We ran r2SCAN+rVV10 on layered hexagonal (held flat) GaN with Mg on 25% of the cation sites and Mo on 8.33% of the cation sites (stress-free, one quasi-random Ga32Mg12Mo4N48 cell) (remark: an electronic state is unsure) and found that its effective coordination of Ga atoms is 3.8, its average length of bonds to Ga is 1.965 Å, its effective coordination of Mo atoms is 3.9, its average length of bonds to Mo is 1.906 Å, its effective coordination of Mg atoms is 4.4 and its average length of bonds to Mg is 2.101 Å. We ran r2SCAN+rVV10 on h-BN-like GaN with 33.3% Lu substitution on the cation sublattice, layers constrained to be planar (ε_xx = ε_yy = -2% referred to the wurtzite phase's (0001) plane, one SQS realization, Ga32Lu16N48) and found that its effective coordination of Ga atoms is 3.1, its average length of bonds to Ga is 1.855 Å, its effective coordination of Lu atoms is 4.1, its average length of bonds to Lu is 2.140 Å, its effective coordination of N atoms is 2.9 and its average length of bonds to N is 1.906 Å.